{"compound": "L12 MnPt₃", "space_group": "#221", "system": "(1 1 1) slab", "method": "RPBE", "DFT-RPBE adsorption energy E_ads of O [eV]": 0.97, "adsorption energy of CO calculated with the RPBE functional [eV]": -1.42, "RPBE adsorption energy difference ΔE_O − ΔE_CO [eV]": 2.39}
{"compound": "TlRh₃O₆", "space_group": "#63", "system": "(0 0 1) slab, slab: large", "method": "RPBE", "remark": "relaxed again to a volume 10% larger than its try's", "DFT-RPBE adsorption energy E_ads of O [eV]": 3.20}
{"compound": "Cu₁₃NiO₈", "space_group": "#8", "system": "(0 0 1) slab, slab: large", "method": "RPBE", "remark": "relaxed again to a volume 11% larger than its try's", "DFT-RPBE adsorption energy E_ads of O [eV]": 2.21, "adsorption energy of OH calculated with the RPBE functional [eV]": 0.83, "RPBE adsorption energy difference ΔE_O − ΔE_OH [eV]": 1.38}
{"compound": "BaRhPdInPb", "space_group": "#129", "system": "(1 1 2) slab", "method": "RPBE", "DFT-RPBE adsorption energy E_ads of O [eV]": -0.05, "adsorption energy of CO calculated with the RPBE functional [eV]": -2.17, "RPBE adsorption energy difference ΔE_O − ΔE_CO [eV]": 2.12}
{"compound": "BiPtTe", "space_group": "P213", "system": "(100) surface", "method": "RPBE", "DFT-RPBE adsorption energy E_ads of O [eV]": 1.75, "adsorption energy of OOH calculated with the RPBE functional [eV]": 4.08, "RPBE adsorption energy difference ΔE_O − ΔE_OOH [eV]": -2.33}
{"compound": "CsTa₁₄Si₁₄N₃₅", "space_group": "#174", "system": "(0001) slab, slab: large", "method": "RPBE", "DFT-RPBE adsorption energy E_ads of O [eV]": 1.50}
{"compound": "Pt8GaAlGe6", "space_group": "Pm", "system": "(011) surface, slab: large", "method": "RPBE", "DFT-RPBE adsorption energy E_ads of O [eV]": 0.64, "adsorption energy of CO calculated with the RPBE functional [eV]": -0.66, "RPBE adsorption energy difference ΔE_O − ΔE_CO [eV]": 1.30}
{"compound": "AuAl", "space_group": "Pnma", "system": "(011) surface, slab: large", "method": "RPBE", "DFT-RPBE adsorption energy E_ads of O [eV]": -0.81}
{"compound": "Na₂Pd₂In", "space_group": "#71", "system": "(1 0 0) slab", "method": "RPBE", "remark": "relaxed again to a volume 12% larger than its try's", "DFT-RPBE adsorption energy E_ads of O [eV]": 0.76, "adsorption energy of CO calculated with the RPBE functional [eV]": -1.11, "RPBE adsorption energy difference ΔE_O − ΔE_CO [eV]": 1.87}
{"compound": "MgNi₈Zn₁₁Ge₄", "space_group": "#8", "system": "(0 0 1) slab", "method": "RPBE", "remark": "relaxed again to a volume 9% larger than its try's", "DFT-RPBE adsorption energy E_ads of O [eV]": 0.25, "adsorption energy of CO calculated with the RPBE functional [eV]": -1.07, "RPBE adsorption energy difference ΔE_O − ΔE_CO [eV]": 1.31}
{"compound": "CsRh₃O₆", "space_group": "#8", "system": "(0 0 1) slab", "method": "RPBE", "DFT-RPBE adsorption energy E_ads of O [eV]": 3.25, "adsorption energy of OOH calculated with the RPBE functional [eV]": 4.02, "RPBE adsorption energy difference ΔE_O − ΔE_OOH [eV]": -0.76}
{"compound": "FePd", "space_group": "#12", "system": "(0 0 1) slab, slab: large", "method": "RPBE", "DFT-RPBE adsorption energy E_ads of O [eV]": 1.05}
{"compound": "Na₂Pt₂In", "space_group": "#164", "system": "(0001) slab", "method": "RPBE", "remark": "relaxed again to a volume 9% larger than its try's", "DFT-RPBE adsorption energy E_ads of O [eV]": 0.66, "adsorption energy of CO calculated with the RPBE functional [eV]": -1.27, "RPBE adsorption energy difference ΔE_O − ΔE_CO [eV]": 1.93}
{"compound": "Na₂PtCuSn₂", "space_group": "#156", "system": "(0001) slab", "method": "RPBE", "remark": "relaxed again to a volume 8% larger than its try's", "DFT-RPBE adsorption energy E_ads of O [eV]": 0.14, "adsorption energy of CO calculated with the RPBE functional [eV]": -0.69, "RPBE adsorption energy difference ΔE_O − ΔE_CO [eV]": 0.83}
{"compound": "ErPt₅Ga₂", "space_group": "#139", "system": "(1 1 4) slab", "method": "RPBE", "DFT-RPBE adsorption energy E_ads of O [eV]": 0.46, "adsorption energy of CO calculated with the RPBE functional [eV]": -1.44, "RPBE adsorption energy difference ΔE_O − ΔE_CO [eV]": 1.90}
{"compound": "tetragonal Pt₂Si", "system": "slab: large", "method": "RPBE", "remark": "+0.19 eV on another face", "DFT-RPBE adsorption energy E_ads of O [eV]": 0.77}
{"compound": "CoNi₃Pt₂", "space_group": "#12", "system": "(0 0 1) slab, slab: large", "method": "RPBE", "DFT-RPBE adsorption energy E_ads of O [eV]": 1.45}
{"compound": "KPtSn", "space_group": "#62", "system": "(1 0 1) slab", "method": "RPBE", "remark": "relaxed again to a volume 8% larger than its try's", "DFT-RPBE adsorption energy E_ads of O [eV]": 0.24, "adsorption energy of CO calculated with the RPBE functional [eV]": -1.22, "RPBE adsorption energy difference ΔE_O − ΔE_CO [eV]": 1.46}
{"compound": "Sc₃ZrP₄", "space_group": "#221", "system": "(1 0 0) slab, slab: large", "method": "RPBE", "DFT-RPBE adsorption energy E_ads of O [eV]": 0.39}
{"compound": "Mn₂FeRh₄Sn", "space_group": "#59", "system": "(0 0 1) slab", "method": "RPBE", "DFT-RPBE adsorption energy E_ads of O [eV]": 0.55}
{"compound": "LiV₆Cu₇", "space_group": "#12", "system": "(0 0 1) slab", "method": "RPBE", "DFT-RPBE adsorption energy E_ads of O [eV]": 0.44, "adsorption energy of CO calculated with the RPBE functional [eV]": -0.85, "RPBE adsorption energy difference ΔE_O − ΔE_CO [eV]": 1.29}
{"compound": "Pt8Ga2AlGe5", "space_group": "Pm", "system": "(011) surface, slab: large", "method": "RPBE", "DFT-RPBE adsorption energy E_ads of O [eV]": 0.71, "adsorption energy of CO calculated with the RPBE functional [eV]": -0.61, "RPBE adsorption energy difference ΔE_O − ΔE_CO [eV]": 1.32}
{"compound": "LaPt₃Au₂", "space_group": "#160", "system": "slab: large", "method": "RPBE", "remark": "relaxed again to a volume 10% larger than its try's", "DFT-RPBE adsorption energy E_ads of O [eV]": 0.81}
{"compound": "Mg2Fe3Ni9P7", "space_group": "P21/m", "system": "(001) surface", "method": "RPBE", "DFT-RPBE adsorption energy E_ads of O [eV]": -0.65, "DFT-RPBE adsorption energy E_ads of C [eV]": 2.83, "RPBE adsorption energy of C relative to that of O [eV]": 3.47}
{"compound": "PrNi₂Sb₂", "space_group": "#129", "system": "(1 0 0) slab", "method": "RPBE", "DFT-RPBE adsorption energy E_ads of O [eV]": -1.14, "adsorption energy of CO calculated with the RPBE functional [eV]": -1.55, "RPBE adsorption energy difference ΔE_O − ΔE_CO [eV]": 0.41}
{"compound": "Hf₂Pt₂In", "space_group": "#136", "system": "(1 0 1) slab", "method": "RPBE", "DFT-RPBE adsorption energy E_ads of O [eV]": -1.71, "adsorption energy of CO calculated with the RPBE functional [eV]": -1.11, "RPBE adsorption energy difference ΔE_O − ΔE_CO [eV]": -0.60}
{"compound": "Ge₂Nb₇N₆", "space_group": "#187", "system": "(0001) slab, slab: large", "method": "RPBE", "DFT-RPBE adsorption energy E_ads of O [eV]": 0.93}
{"compound": "Au₂Al₃Bi", "space_group": "#164", "system": "(0001) slab, slab: large", "method": "RPBE", "DFT-RPBE adsorption energy E_ads of O [eV]": 1.52}
{"compound": "MnNiRh2Ga2", "space_group": "Immm", "system": "(100) surface, slab: large", "method": "RPBE", "remark": "relaxed again to a c axis 7% longer than its try's", "DFT-RPBE adsorption energy E_ads of O [eV]": -0.38}
{"compound": "Mo3Te4", "space_group": "R-3", "system": "(10-11) surface", "method": "RPBE", "DFT-RPBE adsorption energy E_ads of O [eV]": 0.55, "DFT-RPBE adsorption energy E_ads of C [eV]": 3.71, "RPBE adsorption energy of C relative to that of O [eV]": 3.16}
{"compound": "NaRh₃O₆", "space_group": "#63", "system": "(0 0 1) slab", "method": "RPBE", "remark": "relaxed again to a volume 9% larger than its try's", "DFT-RPBE adsorption energy E_ads of O [eV]": 3.31}
{"compound": "ZrAu₄Al₂", "space_group": "#139", "system": "(1 1 0) slab, slab: large", "method": "RPBE", "DFT-RPBE adsorption energy E_ads of O [eV]": -0.87}